Computed values

aqueous [Si(C2O4)3]²⁻, octahedral, singlet, ligand bound by 6 carboxyl O; ligand, in any protonation state: oxalate / B3LYP-D4/C-PCM with 12 explicit outer waters / average bond distance between Si and the carboxyl O of the ligand: 1.784 Å / number of H-bonds donated to outer-shell waters: 0.00 / number of hydrogen bonds accepted from outer-sphere water molecules: 7
single Ni adatom at a type-A step edge (square microfacet) of Re(0001) / GGA-PBEsol (remark: the same calculation in r2SCAN+rVV10 missed its lab check on barriers) / terrace migration energy for hopping, upper terrace: 0.401 eV / energy barrier for hops parallel to the step, at its lower edge: 0.976 eV / step-descent barrier by hopping, from the upper step edge: 0.683 eV / Ehrlich–Schwoebel barrier for hopping (step-descent saddle energy minus terrace saddle energy): 0.327 eV / step-down diffusion barrier via atomic exchange, relative to the upper-edge site: 0.744 eV / Ehrlich-Schwoebel (ES) barrier, exchange mechanism, as descent saddle minus terrace saddle: 0.388 eV